At the HISS level, TaMo2MnRu2 in I4/mmm, No. 139 (remark: doubtful: it includes the strain energy of another functional's geometry) shows a ΔE_mix vs. P4/mmm Ta3MnRu2 and P4/mmm Mo3MnRu2 of 246.5 meV atom⁻¹.